amorphous Zr2Al2O7, reaction Al-O + H2 → Al-H + H-O of one molecule with one Al-O bond, at one 1.81 Å bond picked for a low product, with the attacked Al bonded to 5 O, and the leaving O to 2 Al and 1 Zr at angles of 104° and 136° to the bond, at the transition state by r2SCAN+rVV10 (remark: a learned potential made the glass; the attacked bond doesn't fully break) → net charge on the attacked Al by Bader partitioning 2.48 e, Bader charge of the leaving oxygen -1.40 e, Bader effective charge of the attacking H atom from the molecule -0.51 e, net atomic charge of the transferred H from Bader analysis 0.36 e